the bimolecular gas-phase insertion step SiHCl + TiI4 → Ti(SiHClI)I3 was studied in r²SCAN-D4 on a saddle from the learned potential OrbMol-v2 (remark: not checked against measurements; DFT didn't confirm this saddle), where its E$_{el}$(TS) − E$_{el}$(separated reactants) for singlet step 2 of 2 equals -139.4 kJ/mol.

Within transition-state theory with Eckart tunneling on CCSD(T)//ωB97X-D3(BJ), the bimolecular gas-phase exchange TiBr$_{4}$ + GeH$_{4}$ → TiHBr$_{3}$ + GeH$_{3}$Br (remark: not checked against measurements; its basis overbinds saddles with such heavy atoms, so the barrier is probably too low) is found to have a decadic logarithm of the reaction rate constant in cm³ per molecule per second at 100 °C in the high-pressure limit of -32.3, a decadic logarithm of the reaction rate constant in cm³ per molecule per second at 200 °C in the high-pressure limit of -28.1, a decadic logarithm of the reaction rate constant in cm³ per molecule per second at 300 °C in the high-pressure limit of -25.4 and a decadic logarithm of the reaction rate constant in cm³ per molecule per second at 400 °C in the high-pressure limit of -23.4.

Within ωB97M-V/C-PCM//B3LYP-D4, the rupture of the Si–N bond of Si(NH$_{2}$)$_{2}$(OH)-N(SiH$_{3}$)$_{2}$ (a molecular model of silicon nitride) by the OH⁻ anion together with the N(CH$_{3}$)$_{4}$⁺ cation in water (3 extra explicit H2O, [preassociated etchant] = 1 M, associative mechanism) (remark: this method missed its lab check) is found to have a complexation free energy at 25 °C (reactant complex minus separated reactants) of -4.8 kJ/mol, a Gibbs free energy of the first transition state (Si-O bond formation and H transfer) relative to the separated reactants at 25 °C of 54.1 kJ/mol, a Gibbs free energy of the intermediate (adduct) relative to the separated reactants at 25 °C of 21.5 kJ/mol, a ΔG‡ of the second TS (Si–N scission with H transfer, 25 °C) measured from the separated reactants of 46.7 kJ/mol and a ΔG$_{PC}$ relative to isolated reactants (T = 25 °C) of -30.8 kJ/mol.

Within binary-encounter-Bethe (BEB) theory on G0W0 levels//ωB97X-D3(BJ), gaseous GeCl3(OCH2CF3) (name: trichloro(2,2,2-trifluoroethoxy)germane) (remark: not checked against measurements) is found to have a ⟨σ$_{ion}$ v⟩ for Maxwellian electrons at kT_e = 2 eV of 1.9e-16 m³/s, a ⟨σ$_{ion}$ v⟩ for Maxwellian electrons at kT_e = 3 eV of 2.3e-15 m³/s, a ⟨σ$_{ion}$ v⟩ for Maxwellian electrons at kT_e = 5 eV of 1.9e-14 m³/s and a ⟨σ$_{ion}$ v⟩ for Maxwellian electrons at kT_e = 10 eV of 1.2e-13 m³/s.

Within optB88-vdW//rev-vdW-DF2, Si$_{3}$H$_{8}$* on Mo$_{3}$Si(110) (Si-terminated) with 14.8 F per nm² pre-adsorbed (surface cell area 1.35 nm²) (remark: the same calculation in rev-vdW-DF2 missed its lab check on clean surfaces; the surface itself rearranges; the layer rearranges into a lower form than its reference; it may split as it lands; may include a further rebuilding of the surface) is found to have a binding energy to the surface (negative if bound) of -0.58 eV.

an N dangling bond, backed by two Si, with its N atom replaced by Se, near the Si(001)/Si$_{2}$N$_{2}$O interface (z = 0.4 Å into amorphous Si$_{2}$N$_{2}$O, with z = 0 at interface 1) was studied in HSE06 (remark: one site in one model), where its net spin magnetic moment in charge state +1 equals 1 Bohr magnetons, its nearest-neighbour distance of the Se atom (Se–Si), q = +1 equals 2.224 Å, its IAO atomic charge of Se for the defect in charge state +1 equals -0.11 e and its largest Hirshfeld atomic magnetic moment, on Se, in charge state +1 equals 0.24 Bohr magnetons.

An O atom (bonded to 4 Zn; 3.39 Å from the defect) at an O vacancy holding one H (charge +1; as H on metal; the missing O was bonded to 4 Zn; nearest metals Zn at 1.9 Å, Zn at 1.9 Å, Zn at 2.1 Å, Zn at 2.6 Å and Zn at 3.2 Å) in amorphous In-Zn oxide (In:Zn = 1:5) was studied in r2SCAN (remark: not checked against measurements; a learned potential made the glass; without the cell's charged background, about 0.2 eV higher per unit of positive charge; with the core hole its sign may differ), where its O 1s XPS binding energy shift (initial-state approximation) referenced to the mean of all O sites in the defect-free film equals 0.37 eV and its defect-induced initial-state shift in the O 1s binding energy of the same atom equals 0.10 eV.

Within r²SCAN ΔSCF on r²SCAN+rVV10 geometries, a Cl atom (bonded to Si, and to Ti of the surface; Cl-Si 2.17 Å, Cl-surface Ti 2.71 Å) of intact adsorbed SiMeCl3 on bare TiN(100) (coverage 0.86 per nm²) (remark: not checked against measurements; at best metastable, as a reacted form is lower) is found to have a core-level Cl 2p3/2 binding-energy shift (relative to Cl bonded to Si in gaseous SiMeCl3, after adding the adsorbate-free surface's work function) of -3.39 eV, an initial-state part of the Cl 2p3/2 shift (relative to Cl bonded to Si in gaseous SiMeCl3, after adding the adsorbate-free surface's work function) of -0.87 eV and a final-state (screening) part of the Cl 2p3/2 shift (relative to Cl bonded to Si in gaseous SiMeCl3, after adding the adsorbate-free surface's work function) of -2.52 eV.

Within HSE06, Ru on Ti's site in rutile TiO2 in P42/mnm (charge +2, spin 1, about C2 symmetry, nucleus: Ru with 6 O at 1.80 to 2.07 Å, part of the defect and with the most spin) (remark: transition-metal guests' couplings missed their lab check; the orbital term is left out, and may be large) is found to have an A$_{iso}$(¹⁰¹Ru) of 70.5 MHz and a dipolar hyperfine coupling T of ruthenium-101 (A∥ = a$_{iso}$ + 2T) of -14.9 MHz.

layered hexagonal phase of AlN containing calcium at 16.7% and hafnium at 16.7% of the cation sites, constrained to stay flat (ε$_{xx}$ = ε$_{yy}$ = 0% referred to the wurtzite phase's (0001) plane, one SQS realization, Al$_{32}$Ca$_{8}$Hf$_{8}$N$_{48}$) was studied in r²SCAN+rVV10 (remark: not checked against measurements), where its cell length a equals 3.298 Å and its c-axis length equals 4.645 Å.

Within r2SCAN, a Ga atom (neighbours O at 1.80, 1.85 and 1.90 Å; H at 1.66 Å; nearest metal Ga at 3.07 Å; 1.66 Å from the defect) at an O vacancy holding one H (charge +1; as H on metal; the missing O was bonded to 1 In and 2 Ga; nearest metals Ga at 1.7 Å, In at 2.2 Å, Ga at 2.4 Å, In at 3.2 Å and Ga at 3.6 Å) in amorphous In-Ga mixed oxide with a molar In-to-Ga ratio of 1:2 (remark: not checked against measurements; a learned potential made the glass; without the cell's charged background, about 0.2 eV higher per unit of positive charge; with the core hole its sign may differ) is found to have a Ga 1s XPS binding energy shift (initial-state approximation) referenced to the mean of all Ga sites in the defect-free film of 0.60 eV and a defect-induced initial-state shift in the Ga 1s binding energy of the same atom of 0.70 eV.

Within r2SCAN, a Zn atom (with a share of the trapped electrons; neighbours O at 1.89, 2.03 and 2.28 Å; nearest metal Zn at 2.47 Å; 3.88 Å from the defect) at interstitial H (charge -1; as a hydroxyl; nearest metals Zn at 2.4 Å, Zn at 2.4 Å, Zn at 2.7 Å, Zn at 2.9 Å and Ga at 3.3 Å) in amorphous Ga-Zn mixed oxide with a molar Ga-to-Zn ratio of 1:2 (remark: not checked against measurements; a learned potential made the glass; metals trap two of the electrons, and in HSE06 such forms are almost never as stable as charge +1; includes a lasting rearrangement of the glass; without the cell's charged background, about 0.2 eV higher per unit of positive charge; with the core hole its sign may differ) is found to have a Zn 1s XPS binding energy shift (initial-state approximation) referenced to the mean of all Zn sites in the defect-free film of 0.78 eV and a defect-induced initial-state shift in the Zn 1s binding energy of the same atom of 0.49 eV.

Within LC-ωPBE-D3(BJ)/SMD//B3LYP-D4, the reaction of the F⁻ anion with SiF$_{3}$–NHCH$_{3}$ (model compound for SiCN) that cleaves the Si–N linkage in water (3 added explicit waters, c(etchant) = 1 mol/L, along the associative path) (remark: this method missed its lab check; ωB97M-V's Si-N barriers are far below those from measured etch rates) is found to have a Δ‡G at 25 °C (greatest increase from the reactants or any preceding local minimum) of 49.7 kJ/mol and a log10 k (Eyring, per bond, k in s⁻¹, 25 °C, 1 M etchant) of 4.1.

An O atom (bonded to 1 Ga and 2 Zn; 3.35 Å from the defect) at interstitial H (charge +1; as a hydroxyl; nearest metals Ga at 2.4 Å, Zn at 2.5 Å, Ga at 2.6 Å, Ga at 3.0 Å and Ga at 3.1 Å) in amorphous Ga-Zn oxide (Ga:Zn = 2:1) was studied in r2SCAN (remark: not checked against measurements; a learned potential made the glass; without the cell's charged background, about 0.2 eV higher per unit of positive charge; with the core hole its sign may differ), where its O 1s XPS binding energy shift (initial-state approximation) referenced to the mean of all O sites in the defect-free film equals -0.52 eV and its defect-induced initial-state shift in the O 1s binding energy of the same atom equals 0.22 eV.

Within LAK on r²SCAN geometries, a Zn atom (bonded to 4 O; 3.17 Å from the defect) at an O vacancy (charge 0; the missing O was bonded to 2 In and 2 Zn; nearest metals In at 1.6 Å, In at 1.8 Å, Zn at 2.3 Å, Zn at 2.5 Å and Zn at 3.2 Å) in amorphous indium gallium zinc oxide with an atomic ratio of In:Ga:Zn = 3:1:1 (remark: such values missed their lab check; a learned potential made the glass; includes a lasting rearrangement of the glass) is found to have a zinc-67 quadrupolar coupling C_Q of 18.7 MHz.

Within ωB97M-V/SMD//B3LYP-D4, the breaking of the Al-O bond in a cluster model of Al$_{2}$O$_{3}$, Al(OH)$_{2}$(H$_{2}$O)-OAl(OH)$_{2}$(H$_{2}$O), on reaction with H$_{3}$PO$_{4}$ in the aqueous phase (3 extra explicit H2O, [etchant] = 1 M, incoming ligand coordinates to the metal first) (remark: this method missed its lab check; the metal has fewer neighbors than in many solids, so may react far more easily than its film; the metal may hold too few waters; ωB97M-V's barriers on metals are below measured ones; forms with a further bridge, which can be much lower, were left out) is found to have an implicit-solvent correction to the activation free energy at 25 °C of -26.1 kJ/mol, a zero-point energy contribution to the Gibbs free energy of activation at 25 °C of -7.4 kJ/mol, a thermal enthalpy term in the activation free energy at 25 °C of -1.7 kJ/mol and a −TΔS‡ at 25 °C of 1.9 kJ/mol.

the gas-phase protolysis Rh(CH2CHCH2)(CO)2 + PH3 → Rh(PH2)(CO)2 + CH3CHCH2 was studied in ωB97M-V//ωB97X-D3(BJ) (remark: this method missed its lab check on activation energies), where its singlet TS enthalpy at 298 K with respect to the isolated reactants (step 1 of 2) equals 44.8 kJ/mol.

Within PBEsol on rescaled r²SCAN geometries, the point defect P$_{\mathrm{i}}$ in RuO$_{2}$ (ruthenium dioxide) in No. 136 (1 bar P2 atmosphere, in the absence of compound formation) (remark: not checked against measurements; run without spin, though r2SCAN would give the crystal moments; beyond the dilute limit, so only a formal value) is found to have a log₁₀ c$_{eq}$ (dissolved P atoms per host atom, T = 100 °C) of 4.1 and a log₁₀ c$_{eq}$ (dissolved P atoms per host atom, T = 400 °C) of -0.1.

The band of the Ru-C stretch of CH3 bonded to Ru (one mode per cell) at the reacting site after the step InMe3 → InMe2* + Me* on Ru(0001) with a (2×2) O adlayer at quarter-monolayer coverage in hcp hollows (cell area 1.0 nm²) was studied in rev-vdW-DF2 (remark: such values missed their lab check in r2SCAN+rVV10; the product may have lower forms), where its ω$_{harm}$ equals 454 cm^-1.

The reaction O-H* + B(NMe2)3 → O-B(NMe2)2* + HNMe2 (first ligand exchange) on SiO$_{2}$(101) (α-cristobalite, 4.9 single silanols/nm²) (1.63 nm² supercell) was studied in transition-state theory on HSE06-D3(BJ)//r²SCAN+rVV10 (remark: r2SCAN+rVV10 missed its lab check on barriers; a lower path may exist), where its log_10 k(100 °C) for barrier crossing by the adsorbed reactant (k in s⁻¹) equals 3.2, its log_10 k(200 °C) for barrier crossing by the adsorbed reactant (k in s⁻¹) equals 5.1, its log_10 k(300 °C) for barrier crossing by the adsorbed reactant (k in s⁻¹) equals 6.4 and its log_10 k(400 °C) for barrier crossing by the adsorbed reactant (k in s⁻¹) equals 7.3.

An O vacancy (charge 0; 4.5 Å into the amorphous HfO2 from the SiO2/HfO2 interface nearest the channel's upper face; nearest its centre are Hf at 1.8 Å, Hf at 1.9 Å and O at 2.2 Å) in a stack of HfO$_{2}$/SiO$_{2}$/(001) Si heterostructure was studied in PBEsol on HSE06 geometries (remark: atoms' shifts narrowly missed their lab check; one small model of the interface), where its initial-state O 1s BE shift due to the defect for the atom with the higher of 2 distinct values 2.8 Å from its center equals 0.03 eV, its O 1s ΔBE due to the defect (initial state, single atom, r = 2.9 Å from the defect centre) equals 0.08 eV, its O 1s ΔBE due to the defect (initial state, single atom, r = 3.1 Å from the defect centre) equals 0.05 eV, its O 1s ΔBE due to the defect (initial state, single atom, r = 3.2 Å from the defect centre) equals -0.17 eV, its O 1s ΔBE due to the defect (initial state, single atom, r = 3.6 Å from the defect centre) equals -0.03 eV and its O 1s ΔBE due to the defect (initial state, single atom, r = 3.7 Å from the defect centre) equals -0.22 eV.

Within rev-vdW-DF2, CH$_{3}$OH* dissociation into CH$_{3}$* and OH* on Mo(110) with 1.8 preadsorbed CH$_{2}$CHCHCH$_{2}$ per nm² (surface cell area 1.12 nm²) (remark: not checked against measurements; the layer has a lower arrangement that the search missed) is found to have an energy of reaction with all species adsorbed separately of -1.93 eV.

a short-circuited TiN(111)/Al$_{0.67}$Sc$_{0.33}$N(0001)/TiN(111) capacitor with a wurtzite film and Ti-terminated electrodes (8 cation planes thick, ordered alloy with zigzag chains of the rarer cation, rock-salt TiN strained to fit the film, abrupt single-domain model, polarized from bottom to top, with one N vacancy in the layer of cation plane 7 from the bottom, one per 55 Å², neutral cell) was studied in r²SCAN+rVV10 (remark: not checked against measurements; the electrode is strained by up to 5.6%), where its distance from the removed atom's site to the nearest scandium after ionic relaxation equals 2.12 Å and its distance from the removed atom's site to the nearest aluminum after ionic relaxation equals 1.96 Å.

H at a regular Si–Si bond near the interface of SiO$_{2}$ on Si$_{0.75}$Ge$_{0.25}$(001) held at the Si lattice constant by strain (1.6 angstroms inside the Si$_{0.75}$Ge$_{0.25}$ from interface 1) was studied in HSE06 (remark: one site in one model; a metastable level; its depth differs with its charge; this method missed its lab check), where its (+1/0) charge transition level above the VBM of Si$_{0.75}$Ge$_{0.25}$ equals 0.63 eV and its (0/-1) charge transition level above the VBM of Si$_{0.75}$Ge$_{0.25}$ equals 0.54 eV.

B on C's site next to Sc on Si's site in 4H-SiC in P63mc (in its lowest form at each charge) was studied in DD-r²SCAN (remark: not checked against measurements), where its Ω$_{rel}$ at q = 0 equals 11.7 Å^3, its dE_f/dε for biaxial strain in the (001) plane, tension positive, q = 0 equals -304 meV/%, its dE_f/dε for uniaxial stress ∥ [100] (ε > 0 in tension, q = 0, min. over orientations) equals -183 meV/% and its maximum ∂E$_{form}$/∂ε over orientations, uniaxial tension along [100] with lateral relaxation, charge state 0 equals -90 meV/%.

A C atom (in C8H10O2Ru; bonded to 3 H and C; one of 2 alike) of the adsorbed product of the step Ru(dmbd)(CO)3 → Ru(dmbd)(CO)2* + CO* (dmbd = 2,3-dimethylbutadiene) on bare Ta(110) (coverage 0.81 per nm²) was studied in r²SCAN on r²SCAN+rVV10 geometries (remark: the product may have lower forms), where its ground-state Bader charge of C equals 0.02 e and its highest minus lowest initial-state C 1s core-level shift (CLS) among like atoms equals 0.15 eV.

Within PBEsol, GaN (gallium nitride) in No. 216 (tensile axis ∥ [111], all other σ$_{ij}$ = 0) (remark: the same calculation in r2SCAN missed its lab check) is found to have an ideal tensile strength (ITS, first local maximum in true stress) of 33.6 GPa.

Within rev-vdW-DF2, RhCl(CO)$_{2}$* on Si-terminated RhSi(011) (MnP prototype, b < a < c) at a preadsorbed I coverage of 7.6 nm⁻² (surface cell area 1.58 nm²) (remark: this method missed its lab check on clean surfaces; it may split as it lands; it binds differently on the clean surface) is found to have a shift in adsorption energy vs. the clean surface (positive if weaker) of 2.22 eV.

Within LDA, vacancy-compensated Y-doped HfO$_{2}$ in the antipolar Pbca structure, 6.25% Y on cation sites, 1.56% V_O on O sites (Hf$_{30}$Y$_{2}$O$_{63}$ SQS supercell, one configuration, matched to the polar phase's (001) plane at 0% biaxial strain, own lowest-energy orientation) (remark: not checked against measurements) is found to have a total energy relative to the ferroelectric orthorhombic (Pca2_1) film of -10.3 meV per formula unit.

GaMe3 adsorbed on hydroxylated MgO(111), with 13.1 bridging OH per nm² (coverage 1.09 per nm², intact) was studied in r²SCAN+rVV10, where its Bader charge on the adsorbate (net, positive for electron loss) equals -0.09 e and its adsorption-induced change in vacuum level, ΔE$_{vac}$ equals 1.60 eV.

Within LAK on r²SCAN geometries, a Ga atom (bonded to 4 O; 2.54 Å from the defect) at an O vacancy holding two H (charge +2; as one H on metal and a hydroxyl; the missing O was bonded to 3 Ga; nearest metals Ga at 1.5 Å, Zn at 2.9 Å, Ga at 3.0 Å, Ga at 3.0 Å and Ga at 3.0 Å) in amorphous indium gallium zinc oxide with an atomic ratio of In:Ga:Zn = 1:4:1 (remark: such values missed their lab check; a learned potential made the glass; includes a lasting rearrangement of the glass) is found to have a C_Q(⁷¹Ga) of 33.3 MHz.

Within HSE06, the Sr$_{\mathrm{Hf}}$-V$_{\mathrm{O}}$ complex in HfZrO$_{4}$ (HZO) in No. 7 (polar orthorhombic phase, Hf and Zr in alternate (001) planes, charge -1, spin 1/2, on the O site with 2 Hf and 1 Zr at a mean 2.11 Å, about C1 symmetry, nucleus: O with 2 Hf at 2.04 to 2.26 Å and 2 Zr at 2.15 to 2.27 Å, 5.48 Å from the atom with the most spin) is found to have an a$_{iso}$(¹⁷O) of -9.23 MHz, an anisotropic ¹⁷O hyperfine coupling constant b (A∥ = a + 2b) of -1.40 MHz, an e²qQ/h for ¹⁷O of -1.00 MHz, an EFG asymmetry parameter η of 0.41, a spin-up minus spin-down electron count in the atom's Voronoi cell of 0.009 electrons and a spin-up minus spin-down s occupation in the atom's PAW sphere of 0.001 electrons.